{"formula": "triclinic F7InPd2", "sg": "P-1", "xc": "DFT-r2SCAN", "energy of formation [eV per atom]": -1.91}
{"formula": "Si3BP5", "sg": "C2/m", "xc": "r²SCAN+rVV10", "volume [Å³ per atom]": 17.2}
{"formula": "monoclinic AlCrPtSe4", "sg": "C2/m", "xc": "r²SCAN+rVV10", "energy of formation [eV per atom]": -0.59}
{"formula": "triclinic Cl2FGa", "sg": "P-1", "xc": "r²SCAN+rVV10", "theoretical band gap [eV]": 3.23}